Computed values

Q: What does r²SCAN+U shifted to the HSE06 gap give for Ni6OF11 (Cm, #8)?
A: The refractive index at long wavelengths is 1.61, the electronic permittivity is 2.60, the refractive index at 589 nm is 1.65, the birefringence at long wavelengths is 0.090, the birefringence at 589 nm is 0.120 and the Abbe number is 21.

Task: estimate the r²SCAN result for ZnNi6V (P4/mmm, #123).
Answer: computed band gap 0.00 eV